When a Cr-for-Mo substitution (CrMo) (next to 6 Se) in a sheet of NbMo₂Se₄Te₂ (substituted fraction x = 1/6) is calculated with GGA-PBEsol (remark: doubtful: the cells may differ in a second way, such as a distortion that only some of them made, so their differences needn't come from the stated change), the substitution energy is 0.6 eV. When Sb substituting for S (site 6 of 8) in Mo2VReS8 [Cm] (1 in 16) is calculated with HSE06+D3(BJ), the substitution energy is 0.4 eV.